RbTlIn₂Te₄ [I422]
functional: HSEsol
magnetic moment: 0.00 μ_B/atom

KH₂F₃ [P3₁21]
functional: r2SCAN+rVV10
magnetic moment: 0.00 μ_B/atom

K₂Cu₂TiS₄ [P4₂/mcm]
functional: r2SCAN+rVV10
magnetic moment: 0.00 μ_B/atom

TlAgCdSe₂ [P2₁/m]
functional: r2SCAN+rVV10
magnetic moment: 0.00 μ_B/atom

UPd₂Sn [I4/mmm]
functional: r2SCAN meta-GGA
magnetic moment: 0.00 μ_B/atom

CsNaCdO₂ [P2₁/c]
functional: r2SCAN meta-GGA
magnetic moment: 0.00 μ_B/atom

wurtzite BeTe [P6₃mc]
functional: HSE06 hybrid DFT
magnetic moment: 0.00 μ_B/atom

Ca₂MnCrO₆ [P2₁/c]
functional: r2SCAN+U
remark: the magnetic order is undecided
magnetic moment: 0.10 μ_B/atom

NaYZrS4 [P2/m]
functional: r2SCAN meta-GGA
magnetic moment: 0.00 μ_B/atom

Rb₃NaW₂O₈ [P3̄m1]
functional: HSE06 hybrid DFT
magnetic moment: 0.00 μ_B/atom

KLiGeF₆ [P31c]
functional: HSEsol
magnetic moment: 0.00 μ_B/atom

RbClO₄ [Cmcm]
functional: rev-vdW-DF2
magnetic moment: 0.00 μ_B/atom

LiBaTaSe4 [I222]
functional: r2SCANh
magnetic moment: 0.00 μ_B/atom

KCdAs [P6̄m2]
functional: HSEsol
magnetic moment: 0.00 μ_B/atom

CdZnMnTe₃ [Imm2]
functional: r2SCAN meta-GGA
magnetic moment: 0.00 μ_B/atom

Rb₂TeBr₂Cl₄ [I4/m]
functional: HSEsol
magnetic moment: 0.00 μ_B/atom

LiPtAs [P2₁3]
functional: r2SCAN meta-GGA
magnetic moment: 0.00 μ_B/atom

K₂MnCr₂Te₅ [P3m1]
functional: r2SCAN+rVV10
remark: the magnetic order is undecided
magnetic moment: 1.10 μ_B/atom

CrVOF₃ [P1]
functional: r2SCAN+U
magnetic moment: 1.00 μ_B/atom

Sr₃Cu₂O₇ [I4/mmm]
functional: r2SCAN meta-GGA
magnetic moment: 0.02 μ_B/atom

CrF3·H2O [Cmcm]
functional: DFT (PBE)
magnetic moment: 0.43 μ_B/atom

LiTiCu₂ [Fm3̄m]
functional: r2SCAN meta-GGA
magnetic moment: 0.00 μ_B/atom

BiMnVO₅ [P1̄]
functional: r2SCAN+U
magnetic moment: 0.00 μ_B/atom

RhSn [Pm3̄m]
functional: DFT (PBE)
magnetic moment: 0.00 μ_B/atom